crystal; system; theory; remark; common logarithm of the reaction probability per surface collision from the gas phase at 300 °C, layer blocking not included
reaction Ru(chd)(CO)3* → Ru(CO)3* + chd* on Ru(0001) precovered with 7.5 NH per nm²; 1.59 nm² cell, chd: 1,3-cyclohexadiene; harmonic transition-state theory on RPBE//rev-vdW-DF2; "only an estimate, as no saddle converged; may be too fast, as any rise to the separated fragments isn't counted"; -15.1
MoBr₄* → MoBr₃* + Br* on Mo(110) with 5.3 × 10¹⁴ Br atoms/cm² present beforehand; slab cell with a surface area of 1.12 nm²; harmonic transition-state theory on optB88-vdW//rev-vdW-DF2; "the same calculation in rev-vdW-DF2 missed its lab check on clean surfaces' barriers; the barrier may be too high, as the path starts above the reactants' lowest state; no saddle, and the path may rise further"; 0.0